First-principles data

* AlN, N antisite on the Al site, charge -2, spin 1, about Cs symmetry, nucleus: Al with 4 N at 1.88 to 1.90 Å, 5.41 Å from the atom with the most spin, mean of 2 alike: PBEsol on HSE06 geometries (remark: rough, as it's sensitive to the k-mesh; the isotropic part lacks core polarization) isotropic ²⁷Al hyperfine coupling a 4.75 MHz, axial ²⁷Al hyperfine coupling b (A∥ = a + 2b) 0.24 MHz